{"compound": "La4AgAlSn2", "space_group": "C2/m", "method": "PET-OMAD-S (machine-learned potential)", "shear modulus (Hill average) [GPa]": 21.84, "Young's modulus (Hill average) [GPa]": 58.50, "Poisson's ratio (Hill average)": 0.339, "longitudinal speed of sound in a polycrystal [km/s]": 3.556, "transverse speed of sound in a polycrystal [km/s]": 1.753, "elastic Debye temperature [K]": 195.1}
{"compound": "Cs5RbI6", "space_group": "P-3m1", "method": "SevenNet-0 (machine-learned potential)", "shear modulus (Hill average) [GPa]": 2.55, "Young's modulus (Hill average) [GPa]": 7.05, "elastic constant C11 [GPa]": 13.72, "elastic constant C12 [GPa]": 6.43, "elastic constant C13 [GPa]": 9.68, "elastic constant C33 [GPa]": 10.78}
{"compound": "Ba2AlTaO6", "space_group": "P4/mmm", "method": "DFT-PBEsol", "shear modulus (Hill average) [GPa]": 114.8, "Young's modulus (Hill average) [GPa]": 281.9, "elastic constant C11 [GPa]": 343.8, "elastic constant C12 [GPa]": 105.3, "elastic constant C13 [GPa]": 106.3}
{"compound": "Hg2ZnS3", "space_group": "P3m1", "system": "on the lattice of Cd2ZnS3", "method": "DFT-PBE", "remark": "doubtful: the k-mesh, or the interpolation on it, may be too coarse", "shear modulus (Hill average) [GPa]": 17.69, "Young's modulus (Hill average) [GPa]": 48.33, "elastic constant C11 [GPa]": 84.37, "elastic constant C12 [GPa]": 45.80, "elastic constant C13 [GPa]": 44.70, "elastic constant C33 [GPa]": 104.6}